We ran DFT-r2SCAN on Li on Ni's site in amorphous Ni55W45 (mean over sites) (remark: not checked against measurements; a learned potential made the glass; only 1 site gave a value; sites were chosen for an easy hop of the host's atom) and found that its E_bind to an adjacent Ni vacancy (> 0 for attraction) is -0.36 eV.
When a top Hf atom (originally bonded to 4 O and 3 Cl) carrying 2 OH (the surface has 2 Cl fewer) on Cl-terminated m-HfO₂(1̄11) (9.2 Cl nm⁻²) (1.31 nm² cell) is calculated with r²SCAN+rVV10 (remark: a state may be metastable; includes the strain of a crowded layer), the net Bader charge on the Hf atom is 2.71 e, the total ligand charge from Bader analysis is -1.35 e, the displacement of the Hf atom toward the vacuum is 0.18 Å, the shortest Hf–surface bond length is 2.06 Å and the number of surface atoms still bonded to the Hf atom is 4.
We ran DFT-PBEsol on cadmium sulfide (F4̄3m) (in tension along [111], other stresses relaxed) and found that its true axial stress σt under 15% tensile strain is 10.5 GPa, its true axial stress σt under 16.2% tensile strain is 10.9 GPa, its true axial stress σt under 17.5% tensile strain is 11.0 GPa, its true axial stress σt under 18.1% tensile strain is 10.8 GPa, its true axial stress σt under 18.8% tensile strain is 10.6 GPa and its true axial stress σt under 20% tensile strain is 9.43 GPa.
We ran PBEsol on HSE06 geometries on a Ge dangling bond (backed by three Ge) with added F (charge 0; at the interface; nearest its centre are F at 0.9 Å, Ge at 0.9 Å and Ge at 2.7 Å) in a stack of HfO₂/Ge(001) (remark: atoms' shifts narrowly missed their lab check; one small model of the interface) and found that its initial-state O 1s core-level shift (CLS) in binding energy due to the defect for a single atom at 3.5 Å from its centre (higher in value of 2 inequivalent sites there) is 0.01 eV, its defect-induced initial-state Ge 2p core-level shift for one atom 3.5 Å from the defect center is 0.01 eV, its defect-induced initial-state O 1s core-level shift for one atom 3.6 Å from the defect center is -0.09 eV, its defect-induced initial-state O 1s core-level shift for one atom 3.7 Å from the defect center is -0.08 eV, its defect-induced O 1s BE shift without final-state effects (one atom 3.8 Å from the defect center, lower signed value of the 2 site types there) is -0.02 eV and its initial-state O 1s core-level shift (CLS) in binding energy due to the defect for a single atom at 3.8 Å from its centre (higher in value of 2 inequivalent sites there) is 0.11 eV.
We ran r²SCAN+rVV10 on the reaction O-H* + (O)2Zr(NEtMe)2* → (O)3Zr(NEtMe)* + HNEtMe (later ligand exchange; following O-H* + Zr(NEtMe)4 → O-Zr(NEtMe)3* + HNEtMe and then O-H* + O-Zr(NEtMe)3* → (O)2Zr(NEtMe)2* + HNEtMe; the grafted Zr is bonded to four O of the surface) on monoclinic ZrO₂(1̄11) hydroxylated to 4.5 bridging OH/nm² (1.33 nm² cell) (remark: may be largely strain; the initial surface has a lower form) and found that its zero-point correction to the reaction energy to the separated products is 0.02 eV.
When an O atom (bonded to 1 Ga and 2 Zn at 1.83 to 2.00 Å) in gallium zinc oxide (amorphous, 1 Ga per 5 Zn) (defect-free, quenched sample 4) is calculated with HSE06 on r²SCAN geometries (remark: such values missed their lab check; a learned potential made the glass), the oxygen-17 quadrupolar coupling C_Q is 4.28 MHz.
We ran r²SCAN+rVV10 on the band of the symmetric Ni-Mo stretch of Mo bonded to Cl, three Ni and two O (mixed with the motion of the slab's own bonds; one mode per cell) at the reacting site after the step MoO2Cl2 → MoO2Cl* + Cl* on Ni(111) with no preadsorbed species (0.8 nm² cell) (remark: the product may have lower forms) and found that its mean length of the bonds involved in the stretch is 2.363 Å, its longitudinal interatomic force constant (Cartesian IFC) of the bond is 6.3 eV/Å² and its contribution of the assigned motion to the band is 35 %.
We ran RPBE ΔSCF on r²SCAN+rVV10 geometries on a C atom (bonded to 3 H and C) of intact adsorbed BuPO3H2 on bare (110)-oriented molybdenum surface (coverage 0.65 per nm²) (remark: its lab check passed, but had no case like this) and found that its C 1s core-level binding energy (CLBE, Fermi-level reference, aligned to one measured peak) is 284.77 eV.
We ran DFT-r2SCAN on an In atom (neighbours O at 2.10, 2.17, 2.24 and 2.35 Å; nearest metal In at 3.16 Å; 2.08 Å from the defect) with the most spin in its sphere at an O vacancy holding one H (charge 0; as H on metal; the missing O was bonded to 2 In and 1 Ga; nearest metals In at 2.1 Å, Ga at 2.2 Å, In at 2.4 Å, Zn at 3.8 Å and In at 3.9 Å) in amorphous oxide with a metal composition of In:Ga:Zn = 10:1:1 (remark: a learned potential made the glass; it may ionize in a larger cell; this form is never the stable one in HSE06) and found that its integrated s spin density within the atom's PAW sphere is 0.159 electrons, its l = 1 projected spin population in the atom's PAW augmentation sphere is 0.077 electrons and its d spin density integrated over the atom's PAW sphere is 0.000 electrons.
When the reaction CH2NH* → CH2* + NH* on Al/Cu-terminated θ-CuAl2(101) is calculated with rev-vdW-DF2, the dTS(C-N), breaking bond is 2.01 Å, the rigid-slab imaginary frequency at the first-order saddle point, given as a positive number is 453 1/cm, the net Bader charge of the adsorbate at the transition state is -1.72 e and the zero-point energy correction to the forward activation energy is -0.11 eV.
When a platinum interstitial defect in Ga₃AlP₄ (P4̄3m) (an ordered alloy) is calculated with DFT-r2SCAN, the r_min(Pt–P), charge state q = +2 is 2.17 Å, the r_min(Pt–P), charge state q = +1 is 2.25 Å and the r_min(Pt–P), charge state q = 0 is 2.34 Å.
We ran DD-RSH-CAM on interstitial P in Mg3CdTe4 (P-43m) (an ordered alloy) (remark: the guest may have taken a host atom's site) and found that its r_min(P–Te), charge state q = +3 is 2.53 Å.
We ran r²SCAN-D4//rev-vdW-DF2 on solid Al2(C8H15N2)2(Et)4 (C8H15N2 has SMILES CCC(C)N=C1CCC[N-]1) (molecular crystal, space group P21/c, 2 formula units per primitive cell) (remark: the same calculation in rev-vdW-DF2 missed its lab check on differences between like compounds; melting and decomposition are ignored; this method overstates metal-organics' vapor pressures, on average over tenfold) and found that its log10(p_vap/Pa) at 25 °C is -3.1, its log10(p_vap/Pa) at 100 °C is 1.3, its log10(p_vap/Pa) at 150 °C is 3.4, its log10(p_vap/Pa) at 200 °C is 5.0 and its sublimation point at 1 Torr is 391 K.
When a cobalt dopant on a carbon site in silicon carbodiimide nitride (Aea2) is calculated with r²SCAN with HSE06 band edges (remark: this method missed its lab check on levels), the zero-phonon line energy E_ZPL for capture of a hole by the defect with charge -1 is 3.12 eV, the Franck-Condon shift dFC for capture of a hole by a center of charge -1 is 1.06 eV, the average phonon energy ⟨ħω⟩ for hole trapping at a defect of charge -1 is 54 meV, the classical NMP hole-capture barrier (initial charge state -1) is 1.00 eV and the full width at half maximum of the emission band at 300 K for hole capture at charge -1 is 0.64 eV.
We ran PBEsol ΔSCF on r²SCAN+rVV10 geometries on a surface O atom (bonded to H and La, and to Al of the adsorbate; 1.1 Å above the adsorbate-free surface's top heavy atom) beside the adsorbed product of the step O-H* + O-AlMe(OiPr)* → (O)2Al(OiPr)* + CH4 (earlier: AlMe2(OiPr) monomer binds at O-H and loses Me as CH4) on hydroxylated hexagonal La2O3(0001), with 10.0 OH per nm² (coverage 0.83 per nm²) (remark: its lab check passed, but had no case like this; one of several forms of this termination; the surface is metastable, as it has a lower form; the product may have lower forms; a little less sure, as it converged slowly) and found that its O 1s core ionization energy (relative to the vacuum level of the surface with no adsorbate, calibrated using one experimental peak) is 535.61 eV.
We ran spin-polarized r²SCAN+rVV10 on geometries relaxed without spin on (001)-oriented polar orthorhombic Hf₀.₅Zr₀.₅O₂ (space group Pca2_1) between short-circuited oxygen-terminated RuO₂(100) electrodes (8 cation planes thick, ordered alloy, rutile RuO2 strained to fit the film, abrupt single-domain model, polarization counted from cubic fluorite, with 1/2 N added for each outermost cation at its top interface, polarized toward the top interface) (remark: not checked against measurements; an energy is sensitive to spin; the reference film became distorted at an interface; includes any change in the interface's reconstruction) and found that its energy of the N-enriched interface relative to the stoichiometric one (N₂ reservoir at 0 K, no corrections) is 1.33 eV per N added.
When an In atom (with a share of the trapped electrons; neighbours O at 2.12, 2.13, 2.15 and 2.36 Å; nearest metal In at 2.90 Å; 1.72 Å from the defect) at an O vacancy holding one H (charge -1; as H on metal; the missing O was bonded to 4 In; nearest metals In at 1.7 Å, In at 1.8 Å, In at 2.2 Å, In at 2.4 Å and Zn at 3.2 Å) in amorphous oxide with a metal composition of In:Ga:Zn = 5:1:3 is calculated with LAK on r²SCAN geometries (remark: such values missed their lab check, which had only other elements; a learned potential made the glass; it may ionize in a larger cell; metals trap two of the electrons, and in HSE06 such forms are almost never as stable as charge +1), the ¹¹⁵In quadrupole coupling C_Q (eQV_zz/h) is -199 MHz and the quadrupolar asymmetry parameter ηQ is 0.41.
We ran rev-vdW-DF2 on atomic C adsorbed on Ru/Si-terminated CsCl-type RuSi(110) precovered with 12.3 Si per nm² (0.97 nm² cell) and found that its minimum bond length from adsorbed-species carbon to surface silicon is 1.81 Å and its minimum bond length from adsorbed-species carbon to surface ruthenium is 2.53 Å.
When F atom transfer from adsorbed Al(CH₃)₂F to the Al-terminated NiAl(100) surface, leaving Al(CH₃)₂* is calculated with rev-vdW-DF2 (remark: this method missed its lab check), the ETS − EIS, with the adsorbed reactant as initial state is 0.47 eV and the ETS relative to the gas-phase reactant is -1.34 eV.
We ran DFT-r2SCAN on an O atom (bonded to 3 Ga; 3.40 Å from the defect) at an O vacancy (charge 0; the missing O was bonded to 3 Ga; nearest metals Ga at 1.4 Å, Ga at 1.7 Å, Ga at 2.1 Å, Ga at 3.1 Å and Ga at 3.6 Å) in indium gallium oxide (amorphous, 1 In per 5 Ga) (remark: such values missed their lab check; a learned potential made the glass) and found that its oxygen-17 quadrupolar coupling C_Q is 5.59 MHz and its quadrupolar asymmetry parameter ηQ is 0.67.
When vacancy-assisted silver migration in nickel disilicide (Fm3̄m) (on Si's site, paired with a vacancy of Si, rich limits set by the pure elements or spontaneous vacancies, ignoring other compounds) is calculated with DFT-r2SCAN (remark: this method missed its lab check; an upper bound; diffusion in real samples may be far faster), the activation energy for diffusion including vacancy formation in the nickel-rich limit is 1.52 eV and the activation energy for diffusion including vacancy formation in the silicon-rich limit is 1.69 eV.
We ran RPBE//rev-vdW-DF2 on SiH3Cl adsorbed on Si-terminated tetragonal WSi2(112) precovered with 14.5 Si per nm² (1.24 nm² cell) (remark: the same calculation in rev-vdW-DF2 missed its lab check on clean surfaces; the surface itself rearranges; the layer rearranges into a lower form than its reference; an adsorbed state may be short-lived; the search may have missed a lower arrangement of the layer) and found that its adsorption energy E_ads (negative = bound) is 0.00 eV and its adsorption energy difference from the bare surface (positive if weaker) is -0.14 eV.
We ran DFT-r2SCAN on (Ca, Sn) co-doped layered hexagonal GaN with 16.7% Ca and 16.7% Sn on the cation sites, layers held flat (stress-free, one quasi-random Ga32Ca8Sn8N48 cell) (remark: not checked against measurements) and found that its energy relative to the wurtzite phase is 325.9 meV per formula unit.
When a lithium dopant on a lead site in rock-salt lead selenide (Fm3̄m) (with the pure elements as reservoirs) is calculated with r²SCAN+rVV10 with HSE06 band edges (remark: not checked against measurements), the formation energy with the Fermi level at midgap is -0.88 eV and the most stable charge state with the Fermi level at midgap is -1 e.